First-principles data

With a calculation of effective masses (r2SCAN on HSE06's structure, without spin-orbit coupling), we obtain for Cd<sub>2</sub>As<sub>3</sub>I (C2/c) an avg. m<sub>h</sub>* of 0.71 mₑ, an electron DOS mass of 0.51 mₑ, an electron effective mass in the lightest direction of 0.21 mₑ, an electron effective mass in the heaviest direction of 0.68 mₑ, an energy separation to the next conduction band at the CBM of 1.03 eV and a density of states effective mass of holes m<sub>dh</sub> of 1.09 mₑ.